First-principles data

Crystal, Functional, "dTS(Ir-C), breaking bond [angstrom]", "Imaginary frequency of the transition state (magnitude, rigid slab) [cm^-1]", net Bader charge of the adsorbate at the transition state [e], Zero-point energy correction to the forward activation energy [eV]
the reaction Ir(C2H4)(Cp)* → Ir(C2H4)* + (Cp)* on Ir(111), rev-vdW-DF2, 2.39, 236, -0.11, -0.05